Simulation summary

Task: estimate the r2SCAN+rVV10 result for Cr$_2$O$_8$Pt in C2/m.
Answer: bulk modulus 38 GPa

Q: What does an estimate of Ce³⁺'s light (r2SCAN+U ΔSCF and a learned potential's force constants) give for aragonite calcium carbonate in Pnma?
A: The estimated Stokes shift of Ce³⁺ is 0.28 eV and the estimated width of each of Ce³⁺'s two emission bands at 300 K is 216 meV.